Calculated properties

optB88-vdW predicts that alpha-TeO2 in P41212, tetragonal has a lattice parameter a of 4.871 angstrom and a c of 7.556 angstrom. As measured, it has a = 4.81, c = 7.613 Å (paratellurite, tetragonal).
PBE gives cubic Laves phase LuAl2 a lattice parameter a of 7.747 angstrom. Measurements on it find a = 7.742 Å (Cu2Mg type).